ZnGa2SeS3 (P1) was studied in DFT (r2SCAN), where its formation energy relative to the convex hull equals 4 meV per atom, its E<sub>coh</sub> equals 3.51 eV per atom and its ρ equals 4.14 g/cm^3.
Y<sub>2</sub>Cl<sub>3</sub> (C2/m, monoclinic) was studied in r²SCAN+rVV10, where its formation energy relative to the convex hull equals 0.0 meV per atom, its E<sub>coh</sub> equals 4.76 eV per atom and its ρ equals 3.69 g/cm^3.